First-principles data

crystal; method; remark; forward reaction barrier relative to the local minimum directly before the TS [eV]; transition-state energy relative to the local minimum just after it on the reaction path [eV]
elementary step NHN* + * → NH* + N* on Ir(100); non-spin-polarized r2SCAN+rVV10//rev-vdW-DF2 in VASP; "the same calculation in rev-vdW-DF2 missed its lab check; these minima needn't be the lowest"; 0.561; 0.767